First-principles data

compound; system; theory; remark; length of the shortest hafnium–oxygen bond [angstrom]; longest Hf–O bond length [angstrom]; r(Hf_surf–O_ads) [angstrom]
surface-hydroxylated m-HfO2(-111) (2.3 OH_t and 2.3 OH_br per nm²); "surface Hf atom (bonded to 6 O, and to O of the adsorbate; 1.6 Å below the adsorbate-free surface's top heavy atom; one of 2 alike) beside the adsorbed product of the step O-Hf(OMe)3* + H2O → O-Hf(OH)(OMe)2* + MeOH (earlier: Hf(OMe)4 monomer binds at O-H and loses OMe as MeOH), coverage 0.76 per nm²"; r2SCAN+rVV10; the product may have lower forms; 2.01; 2.23; 2.19